amorphous InGaZnO4, In atom (bonded to 5 O; 3.50 Å from the defect) at interstitial H (charge -1; as a hydroxyl; nearest metals Ga at 2.4 Å, Ga at 2.6 Å, Zn at 2.9 Å, In at 2.9 Å and Zn at 3.0 Å); r2SCAN meta-GGA (remark: not checked against measurements; a learned potential made the glass; it may ionize in a larger cell; metals trap two of the electrons, and in HSE06 such forms are almost never as stable as charge +1; includes a lasting rearrangement of the glass; without the cell's charged background, about 0.2 eV higher per unit of positive charge; with the core hole its sign may differ); In 1s binding energy shift without final-state effects, relative to the In average in the defect-free film: -0.36 eV; In 1s binding energy shift without final-state effects, relative to the same atom in the absence of the defect: -0.23 eV